Calculated properties

r2SCAN gives B4Co5Y2 (space group No. 69) a D_calc of 6.96 g/cm3, an energy relative to the most stable decomposition products of 24 meV per atom, a cohesive energy per atom of 5.60 eV/atom and a total density of states (TDOS) at EF of 0.29 per eV per atom. HSE06 predicts that BaY2O4 (space group Pnma) has a HSE06 lattice thermal conductivity along the most conductive direction at 300 K of 8.14 W/m·K. r2SCAN predicts that CuGeInS4 (space group No. 82) has a volume of 22.4 Å^3/atom. r2SCAN predicts that a (112)-oriented Ir3Ru surface (space group No. 139) has a workfunction of 5.40 eV. r2SCAN gives O4SbTl (space group No. 14) a D_calc of 8.34 g/cm3, an energy relative to the most stable decomposition products of 6 meV per atom and a cohesive energy per atom of 3.91 eV/atom. r²SCANh gives Nb5O9Sr2 (space group No. 123) a D_calc of 6.32 g/cm3 and an energy relative to the most stable decomposition products of 22 meV per atom. B3LYP predicts that LiSrN (space group P42/mmc) has a high-frequency dielectric constant ε∞ of 5.19, a min. optical phonon freq. (Γ point) of 114 cm^-1 and a highest zone-centre vibrational frequency including the LO shift of 631 cm^-1. r²SCAN+rVV10 predicts that BiCa2Sn2 (space group No. 65) (NM calculation) has a D_calc of 5.83 g/cm3, a cohesive energy per atom of 3.38 eV/atom and a total density of states (TDOS) at EF of 0.337 per eV per atom.